{"formula": "second transition state for NH₃-assisted hydrolysis of the Si–O bond in the SiO₂ cluster model SiF₃-OSiH₃ in aqueous solution", "case": "3 further explicit waters, etchant at 1 mol/L, associative path; at this point: 2 H transfers", "xc": "B3LYP-D4/C-PCM", "r(Si–O_leaving) [Å]": 1.650, "imaginary frequency magnitude [1/cm]": 445}
{"formula": "second intermediate in the aqueous cleavage of the Si-O bond of SiF3-OSi(OH)3 (a cluster model of SiO2) by NH2OH (by its O)", "case": "3 further explicit waters, etchant at 1 mol/L, associative path; at this point: adduct", "xc": "B3LYP-D4/C-PCM", "r(Si–O_leaving) [Å]": 1.719}
{"formula": "second transition state in the aqueous cleavage of the Si-O bond of Si(OSiH3)2(SiH3)-OSiH3 (a cluster model of silicon's native oxide) by HF2⁻", "case": "3 further explicit waters, etchant at 1 mol/L, associative path; at this point: Si-O breaks and H transfer", "xc": "B3LYP-D4/C-PCM", "r(Si–O_leaving) [Å]": 2.278, "imaginary frequency magnitude [1/cm]": 83}
{"formula": "the first intermediate in the aqueous cleavage of the Si-O bond of SiF3-OSiH3 (a cluster model of SiO2) by OH⁻", "case": "3 further explicit waters, etchant at 1 mol/L, associative path; at this point: adduct", "xc": "B3LYP-D4/C-PCM", "r(Si–O_leaving) [Å]": 1.681}
{"formula": "the second transition state in the aqueous cleavage of the Si-O bond of SiF3-OB(OH)3⁻ (a cluster model of borosilicate glass) by OH⁻", "case": "3 further explicit waters, etchant at 1 mol/L, associative path; at this point: Si-O forms", "xc": "B3LYP-D4/C-PCM", "remark": "continuum solvation is poor at so high a charge", "r(Si–O_leaving) [Å]": 1.676, "imaginary frequency magnitude [1/cm]": 90, "length of the forming Si–O bond [Å]": 2.485, "bond angle between the attacking and departing groups [deg]": 86}
{"formula": "transition state 3 in the aqueous-phase Si–O scission of the SiO₂ model cluster Si(OSiH₃)₃-OH by H₃PO₄", "case": "3 further explicit waters, etchant at 1 mol/L, associative path; at this point: Si-O breaks", "xc": "B3LYP-D4/C-PCM", "r(Si–O_leaving) [Å]": 2.274, "imaginary frequency magnitude [1/cm]": 96}
{"formula": "fourth transition state in the aqueous cleavage of the Si-O bond of SiF3-OSiH3 (a cluster model of SiO2) by H3PO4", "case": "3 further explicit waters, etchant at 1 mol/L, associative path; at this point: Si-O breaks and H transfer", "xc": "B3LYP-D4/C-PCM", "r(Si–O_leaving) [Å]": 2.944, "imaginary frequency magnitude [1/cm]": 65}
{"formula": "gaseous SiO", "xc": "PBE0-D3(BJ)", "Si–O distance [Å]": 1.51}
{"formula": "the second intermediate in the aqueous cleavage of the Si-O bond of SiF3-OSi(OH)3 (a cluster model of SiO2) by HF with H3PO4", "case": "3 further explicit waters, etchant at 1 mol/L, its parts already together, associative path; at this point: adduct", "xc": "B3LYP-D4/C-PCM", "r(Si–O_leaving) [Å]": 1.717}
{"formula": "the second transition state in the aqueous cleavage of the Si-O bond of Si(OSiH3)2(SiH3)-OSiH3 (a cluster model of silicon's native oxide) by F⁻", "case": "3 further explicit waters, etchant at 1 mol/L, associative path; at this point: Si-O breaks", "xc": "B3LYP-D4/C-PCM", "r(Si–O_leaving) [Å]": 2.500, "imaginary frequency magnitude [1/cm]": 63}
{"formula": "third transition state in the aqueous cleavage of the Si-O bond of SiF3-OB(OH)3⁻ (a cluster model of borosilicate glass) by HF with H3O⁺", "case": "3 further explicit waters, etchant at 1 mol/L, its parts already together, associative path; at this point: Si-O forms", "xc": "B3LYP-D4/C-PCM", "r(Si–O_leaving) [Å]": 1.747, "imaginary frequency magnitude [1/cm]": 72, "length of the forming Si–O bond [Å]": 3.151, "bond angle between the attacking and departing groups [deg]": 74}
{"formula": "first-formed intermediate in the aqueous reaction of NH₃ with the SiO₂ model cluster Si(OH)₂F-OSi(OH)₃ that cleaves the silicon–oxygen bond", "case": "3 further explicit waters, etchant at 1 mol/L, associative path; at this point: adduct", "xc": "B3LYP-D4/C-PCM", "r(Si–O_leaving) [Å]": 1.654, "new Si–N bond length [Å]": 1.951, "∠(new bond, bond to LG) [deg]": 88}
{"formula": "second intermediate in the aqueous cleavage of the Si-O bond of SiF3-OSi(OH)2F (a cluster model of SiO2) by HF with H3O⁺", "case": "3 further explicit waters, etchant at 1 mol/L, its parts already together, associative path; at this point: adduct", "xc": "B3LYP-D4/C-PCM", "r(Si–O_leaving) [Å]": 1.706}
{"formula": "the intermediate in the aqueous cleavage of the Si-O bond of Si(CH3)(OH)2-OSiH3 (a cluster model of a low-k organosilicate) by NH2OH (by its O)", "case": "3 further explicit waters, etchant at 1 mol/L, associative path; at this point: adduct", "xc": "B3LYP-D4/C-PCM", "r(Si–O_leaving) [Å]": 1.753}
{"formula": "first transition state in the aqueous cleavage of the Si-O bond of Si(OSi(OH)3)(OH)2-OSi(OH)3 (a cluster model of SiO2) by water", "case": "3 further explicit waters, in pure water, associative path; at this point: Si-O forms and 2 H transfers", "xc": "B3LYP-D4/C-PCM", "r(Si–O_leaving) [Å]": 1.686, "imaginary frequency magnitude [1/cm]": 571, "length of the forming Si–O bond [Å]": 1.822, "bond angle between the attacking and departing groups [deg]": 88}
{"formula": "intermediate of the gas-phase ligand exchange Ir(acac)(CO)2 + Si2H6 → IrH(CO)2 + CH3C(O)CHC(CH3)OSiH2SiH3", "case": "singlet, whose only reacting bonds are the old Ir-O and the new Ir-H; acac: acetylacetonate", "xc": "ωB97X-D3(BJ)", "r(Si–O) for the bond made in the reaction [Å]": 3.06, "Mayer bond index of the Si-O bond that the reaction creates": 0.04}
{"formula": "second intermediate in the aqueous cleavage of the Si-O bond of SiF3-OSi(OSiH3)3 (a cluster model of SiO2) by F⁻", "case": "3 further explicit waters, etchant at 1 mol/L, associative path; at this point: adduct", "xc": "B3LYP-D4/C-PCM", "r(Si–O_leaving) [Å]": 1.742}
{"formula": "first transition state in the aqueous cleavage of the Si-O bond of Si(OSiH3)(OH)2-OSiH3 (a cluster model of SiO2) by HF with HCl", "case": "3 further explicit waters, etchant at 1 mol/L, its parts already together, associative path; at this point: Si-F forms and 3 H transfers", "xc": "B3LYP-D4/C-PCM", "r(Si–O_leaving) [Å]": 1.614, "imaginary frequency magnitude [1/cm]": 256, "length of the forming Si–F bond [Å]": 2.288, "bond angle between the attacking and departing groups [deg]": 82}
{"formula": "fourth transition state in the aqueous cleavage of the Si-O bond of SiF3-OSO2OH (a cluster model of SiO2 in sulfuric acid) by acid hydrolysis with H3O⁺", "case": "3 further explicit waters, etchant at 1 mol/L, associative path; at this point: Si-O breaks", "xc": "B3LYP-D4/C-PCM", "r(Si–O_leaving) [Å]": 2.180, "imaginary frequency magnitude [1/cm]": 148}
{"formula": "transition state for the gas-phase ligand-exchange reaction Si(OCH₃)₄ + AlH₃ → SiH(OCH₃)₃ + AlH₂(CH₃O)", "case": "on the singlet potential energy surface", "xc": "ωB97X-D3(BJ)", "breaking Si–O bond length [Å]": 2.41, "Mayer bond order for the Si-O bond being cleaved": 0.18, "breaking Al–H bond length [Å]": 1.82, "Mayer bond order for the Al-H bond being cleaved": 0.29, "length of the forming Si–H bond [Å]": 1.54, "Mayer bond order of the incipient Si···H bond": 0.66}
{"formula": "third intermediate in the aqueous cleavage of the Si-O bond of Si(NH2)2(OH)-OSiH3 (a cluster model of silicon oxynitride) by water (helped by H3PO4)", "case": "3 further explicit waters, etchant at 1 mol/L, associative path; at this point: adduct", "xc": "B3LYP-D4/C-PCM", "r(Si–O_leaving) [Å]": 1.736}
{"formula": "Si(OH)₃-OSiH₃ cluster model of SiO₂ at the second transition state of Si–O bond hydrolysis by liquid water", "case": "2 further explicit waters, in pure water, associative path; at this point: Si-O breaks and 3 H transfers", "xc": "B3LYP-D4/C-PCM", "r(Si–O_leaving) [Å]": 1.810, "imaginary frequency magnitude [1/cm]": 588}
{"formula": "second intermediate in the aqueous cleavage of the Si-O bond of SiF3-OSi(OH)3 (a cluster model of SiO2) by water (helped by HF)", "case": "3 further explicit waters, etchant at 1 mol/L, associative path; at this point: adduct", "xc": "B3LYP-D4/C-PCM", "r(Si–O_leaving) [Å]": 1.663}
{"formula": "the transition state of the gas-phase reaction CH3CH2OH + SiH(NH2)3 → H2 + Si(NH2)3(OCH2CH3)", "case": "singlet path; second reactant: a molecular model of a hydride on nitride; surface modeled: silicon nitride", "xc": "ωB97X-D3(BJ)", "length of the forming Si–O bond [Å]": 1.87, "Mayer bond order of the incipient Si···O bond": 0.61}